{"formula": "parallel bilayer of CdI₂-type ZnI₂ in AbC BcA stacking", "case": "sites lettered from the bottom, anions in capitals", "xc": "r2SCAN+rVV10", "remark": "not checked against measurements", "total energy relative to the AbC AbC-stacked bilayer [meV per unit cell]": 3.03}
{"formula": "a bilayer of HfSSe (Se-Hf-S from the bottom) on ZrS2 in AbC BcA stacking", "case": "sites lettered from the bottom, anions in capitals, strained to a common lattice", "xc": "DFT-LDA", "remark": "not checked against measurements", "total energy relative to the AbC AbC-stacked bilayer [meV per unit cell]": 43.16, "spacing of the atomic planes bounding the van der Waals gap [Å]": 3.012, "electrostatic potential offset between vacuum plateaus (top minus bottom) [mV]": 108.1, "ω_shear (rigid layers) [1/cm]": 8.9, "layer-breathing mode (LBM) frequency for rigid layers [1/cm]": 34.6}